[r²SCAN+rVV10] α-cristobalite SiO₂(101) slab with single (Q3) silanols at a coverage of 4.9 nm⁻², surface O atom (bonded to Si, and to Zr of the adsorbate; 0.4 Å below the adsorbate-free surface's top heavy atom) beside the adsorbed product of the step O-Zr(C5H5)(NMe2)2* + H2O → O-Zr(C5H5)(NMe2)(OH)* + HNMe2 (earlier: ZrCp(NMe2)3 binds at O-H and loses NMe2 as HNMe2), coverage 0.61 per nm² (remark: the product may have lower forms): bond length O-Si = 1.60 Å, bond length O-Zr (to the adsorbate) = 2.00 Å